Calculated properties

formula & symmetry & experimental value & functional & formation energy from the elements [eV per atom] \\
\hline
Ba(OH)Cl·2H$_2$O & P4/nmm & BaCl2Ba(OH)2(H2O)4 (phase not stated): formation enthalpy = -1.5741 eV/atom (298 K) & DFT (PBEsol) & -1.57 \\